DFT results

| compound | symmetry | method | result |
|---|---|---|---|
| Ca₃Tb₂Si₃O₁₂ | No. 230 | DFT-PBEsol | volume 12.3 Å³/atom |
| MgSnSb2 | P-4m2 | PBEsol, Reuss's bound at 300 K | Reuss bulk modulus at 300 K by PBEsol 38.4 GPa |
| CoAlH6 | R-3 | DFT-PBEsol | density 3.04 g/cm³ |
| NaIrSn₄ | No. 140 | DFT-r2SCAN | density 7.75 g/cm³; energy above competing phases 64 meV/atom; cohesive energy 3.72 eV/atom; states at Fermi level 0.22 per eV per atom |